DFT results

Calculations on Sc3GaAl4N8 (Cm, #8) (-2% biaxial strain in the (010) plane) with GW (G0W0@r2SCAN) yield a computed smallest direct gap of 4.491 eV. With HSE06+D3(BJ), we obtain for C6H2F4 (P2_1/c, #14) (at 4 GPa) a computed smallest direct gap of 5.273 eV.